Formula, Space group, Functional, Result
RbSb(CO3)2, No. 15, DFT (r2SCAN), electron effective mass in a direction tilted 10 degrees from the c axis 3.4 m0; electron effective mass at 10° from the normal to the bc plane 11 m0; conduction-band effective mass along b 16 m0
Mo2O2(PO4)(P2O7), Cc, r2SCAN+U, electron effective mass in a direction tilted 7 degrees from the c axis 50 m0
TlTa(PO4)2, No. 12, DFT (r2SCAN), conduction-band effective mass along b 0.69 m0; electron m* at 7° relative to the a axis 3.3 m0; electron effective mass at 7° from c* 8.1 m0
RbCdClF2, No. 99, DFT (r2SCAN), mn* parallel to the (001) plane 0.48 m0; electron effective mass along [001] 0.42 m0
Cs3Pr2TbTe6, No. 12, r2SCAN+rVV10, conduction-band effective mass along b 0.42 m0; me*[100] 0.42 m0; conduction-band effective mass normal to the (001) plane 0.64 m0
Li2SrZrO4, No. 121, DFT (r2SCAN), mn* parallel to the (001) plane 0.75 m0; electron effective mass along [001] 0.69 m0
CsMoCl6, R3m, r2SCAN+U+rVV10, mn* parallel to the (001) plane 5.7 m0; electron effective mass along [001] 4.2 m0
Sr2CdP2, No. 36, r2SCAN+rVV10, electron effective mass along [001] 0.19 m0; conduction-band effective mass along b 0.21 m0; me*[100] 0.26 m0
LiFeBr3, Ama2, r2SCAN+U+rVV10, electron effective mass along [001] 1.9 m0; me*[100] 2.9 m0; conduction-band effective mass along b 9.7 m0
CdBr, No. 12, r2SCAN+rVV10, electron m* at 11° relative to the a axis 0.42 m0; conduction-band effective mass along b 0.53 m0; electron effective mass at 11° from c* 0.83 m0
PSe, No. 12, r2SCAN+rVV10, conduction-band effective mass along b 0.15 m0; electron effective mass at 13° from the normal to the bc plane 0.42 m0; electron effective mass in a direction tilted 13 degrees from the c axis 1.4 m0
lithium zinc germanate, No. 7, DFT (r2SCAN), me*[100] 0.43 m0; conduction-band effective mass along b 0.43 m0; conduction-band effective mass normal to the (001) plane 0.46 m0
ordered K1.5Na0.5ZrO3, No. 12, DFT (r2SCAN), electron effective mass at 3° from the normal to the bc plane 1.1 m0; conduction-band effective mass along b 1.1 m0; electron effective mass in a direction tilted 3 degrees from the c axis 1.3 m0
Ba2ZrWO6, No. 139, r2SCAN+U, mn* parallel to the (001) plane 0.39 m0
Ba2DyAg5S6, No. 12, DFT (r2SCAN), conduction-band effective mass along b 0.33 m0; electron effective mass along an axis tilted 14 degrees from [10−1] 0.57 m0; electron effective mass at 22° from c* 1.6 m0
K3Y3TeS8, No. 166, r2SCAN+rVV10, mn* parallel to the (001) plane 0.39 m0; electron effective mass along [001] 1.3 m0